DFT results

## BH3(ads) → BH2(ads) + H(ads) on Mo(321) at a (CH3)3CN precoverage of 3.0 nm⁻², 1.67 nm² of surface per periodic cell
harmonic transition-state theory on RPBE//rev-vdW-DF2 results
remark: the layer rearranges into a lower form than its reference; the layer has a lower arrangement that the search missed; counts from the reactant's rearranged layer; the search may have missed a lower arrangement of the layer
log10 k_f(200 °C) in s⁻¹: 13.0
log10 k_f(300 °C) in s⁻¹: 13.1
log10 k_f(400 °C) in s⁻¹: 13.1
log10 of the reverse rate constant in s⁻¹ at 300 °C, per site at unit coverages: 6.5

## Ta(CH3O)(NH2)(ads) → Ta(NH2)(ads) + CH3O(ads) on ε-TaN(10-11) (N termination)
harmonic transition-state theory on RPBE//rev-vdW-DF2 results
log10 k_f(200 °C) in s⁻¹: 0.6
log10 k_f(300 °C) in s⁻¹: 2.6
log10 k_f(400 °C) in s⁻¹: 4.0
log10 of the reverse rate constant in s⁻¹ at 300 °C, per site at unit coverages: 9.1

## CH3CH2I(ads) → C2H5(ads) + I(ads) on Ir(111) at a PF3 precoverage of 2.9 nm⁻², 1.03 nm² of surface per periodic cell
harmonic transition-state theory on optB88-vdW//rev-vdW-DF2 results
remark: the same calculation in rev-vdW-DF2 missed its lab check on clean surfaces' barriers
log10 k_f(200 °C) in s⁻¹: 5.4
log10 k_f(300 °C) in s⁻¹: 6.7
log10 k_f(400 °C) in s⁻¹: 7.6
log10 of the reverse rate constant in s⁻¹ at 300 °C, per site at unit coverages: -2.9

## Ti(N(CH3)2)Cl2(ad) → TiCl2(ad) + N(CH3)2(ad) on Ti5Si3(0001) (Si/Ti termination)
harmonic transition-state theory on rev-vdW-DF2 results
remark: this method missed its lab check on barriers; the program warned about an electronic state
log10 k_f(200 °C) in s⁻¹: 6.6
log10 k_f(300 °C) in s⁻¹: 7.6
log10 k_f(400 °C) in s⁻¹: 8.4
log10 of the reverse rate constant in s⁻¹ at 300 °C, per site at unit coverages: 7.9